Simulation summary

Crystal, Space group, Case, measured, Theory, Remark, Result
cubic Cd₄Se₃S, P4̄3m, "Te dopant on a S site, 1 in 4", -, BLYP+D3, -, calculated largest spacing between adjacent energy levels near the Fermi level 0.604 eV; calculated energy gap between occupied and unoccupied states 0.604 eV
monoclinic Ti₃GeO₈, P2/m, "neutral Ti monovacancy (site 2 of 2), 48-atom cell", -, PBE, doubtful, calculated largest spacing between adjacent energy levels near the Fermi level 2.027 eV
tetragonal Zn₄GeSiO₈, I4̄, "neutral native Si interstitial, 28-atom cell", -, HSE06@PBE, -, calculated largest spacing between adjacent energy levels near the Fermi level 3.277 eV; calculated energy gap between occupied and unoccupied states 3.277 eV
trigonal Cs₃P₂Cl₉, P3̄m1, "neutral P monovacancy, 28-atom cell", -, PBEsol, -, calculated largest spacing between adjacent energy levels near the Fermi level 2.061 eV; calculated energy gap between occupied and unoccupied states 0.000 eV
tetragonal MgScSe₂I, I4̄m2, "Zr dopant on a Sc site, 1 in 5", -, HSEsol, -, calculated largest spacing between adjacent energy levels near the Fermi level 1.780 eV; calculated energy gap between occupied and unoccupied states 0.685 eV; total spin magnetic moment of the cell 0.998 Bohr magnetons; largest atomic spin magnetic moment 0.624 Bohr magnetons
tetragonal CdMg₄O₅, I4̄m2, "N dopant on an O site (site 3 of 3), 10% N", -, HSEsol, -, calculated largest spacing between adjacent energy levels near the Fermi level 1.755 eV; calculated energy gap between occupied and unoccupied states 1.755 eV; total spin magnetic moment of the cell 1 Bohr magnetons; largest atomic spin magnetic moment 0.547 Bohr magnetons
orthorhombic PbSn₄SeTe₄, Fmm2, -, -, PBE, -, calculated largest spacing between adjacent energy levels near the Fermi level 0.228 eV; calculated energy gap between occupied and unoccupied states 0.228 eV
trigonal Ga₂CS, P3m1, "neutral Ga monovacancy (3-fold site), under +2% of biaxial strain in the (0001) plane (on the ordered crystal's own axes), 36-atom cell", -, HSE06+D3(BJ), doubtful, calculated largest spacing between adjacent energy levels near the Fermi level 1.262 eV; total spin magnetic moment of the cell 1 Bohr magnetons
trigonal In₆Ga₂Se₅S₃, P3m1, "Pb dopant on an In site (site 4 of 6), 5.56% Pb", -, LDA, -, calculated largest spacing between adjacent energy levels near the Fermi level 0.204 eV; calculated energy gap between occupied and unoccupied states 0.000 eV
trigonal GaAlAs₂, P3m1, under +2.4% of biaxial strain in the (0001) plane, -, HSE06, -, calculated largest spacing between adjacent energy levels near the Fermi level 1.317 eV; calculated energy gap between occupied and unoccupied states 1.317 eV
WO3, Pm-3m, "neutral O vacancy, 32-atom cell", "undoped WO3 (monoclinic, P21/c): band gap = 2.8 eV", PBEsol, "doubtful: the moment doesn't fit the electron count, so bands are partly filled on this k-mesh", calculated largest spacing between adjacent energy levels near the Fermi level 0.451 eV; calculated energy gap between occupied and unoccupied states 0.000 eV
CoGa2O4, I41/amd, -, "CoGa2O4 (spinel, Fd-3m): band gap = 3.55 eV", HSE03, -, calculated largest spacing between adjacent energy levels near the Fermi level 3.016 eV; calculated energy gap between occupied and unoccupied states 3.016 eV; largest atomic spin magnetic moment 2.698 Bohr magnetons
Bi3Sb3Se4Te5, P1, -, -, HSE06, -, calculated largest spacing between adjacent energy levels near the Fermi level 0.405 eV; calculated energy gap between occupied and unoccupied states 0.405 eV
trigonal Cd₃Se₂Te, P3m1, "S dopant on a Se site (site 1 of 2), 1 in 18", -, HSE03, -, calculated largest spacing between adjacent energy levels near the Fermi level 0.775 eV; calculated energy gap between occupied and unoccupied states 0.775 eV
rhombohedral GaP, R3̄m, "Si dopant on a P site, under +0.75% of biaxial strain in the (0001) plane, 1 in 14", "undoped GaP (zincblende, F-43m): band gap = 2.25 eV (indirect)", SCAN, -, calculated largest spacing between adjacent energy levels near the Fermi level 0.988 eV; calculated energy gap between occupied and unoccupied states 0.000 eV
rock-salt YN, Fm-3m, -, band gap = 1.5 eV, r2SCAN, -, calculated largest spacing between adjacent energy levels near the Fermi level 0.596 eV; calculated energy gap between occupied and unoccupied states 0.596 eV